DFT results

bare cubic TaN(100), distorted, surface Ta atom (bonded to 5 N, and to Cl of the adsorbate; 0.6 Å below the adsorbate-free surface's top heavy atom; one of 3 alike) beside reacted SiHCl3 (split into Cl2HSi (on Ta) and Cl (on Ta)), coverage 0.65 per nm²; r2SCAN ΔSCF on r2SCAN+rVV10 geometries (remark: its lab check passed, but had no case like this; the thin slab distorts; the surface is metastable, as it has a lower form; the slab is probably too thin, so it may be 0.4 eV off; other products may be lower); Ta 4f7/2 binding energy shift relative to the substrate peak 0.00 eV; initial-state term of ΔE_B(Ta 4f7/2) relative to the substrate line -0.08 eV; final-state term of ΔE_B(Ta 4f7/2) relative to the substrate peak 0.08 eV
α-cristobalite SiO2(101) with 4.9 single silanols per nm², Ta atom (bonded to 5 Cl, and to O of the surface) of intact adsorbed TaCl5, coverage 0.61 per nm²; r2SCAN ΔSCF on r2SCAN+rVV10 geometries (remark: not checked against measurements; less sure for a transition metal in a compound); tantalum 4f7/2 core-electron binding energy shift (ΔCEBE) from Ta bonded to 5 Cl in gaseous TaCl5 -0.81 eV; initial-state contribution to the Ta 4f7/2 core-level shift relative to Ta bonded to 5 Cl in gas-phase TaCl5 -0.08 eV; final-state effect on the Ta 4f7/2 core-electron binding energy shift from Ta bonded to 5 Cl in gaseous TaCl5 -0.73 eV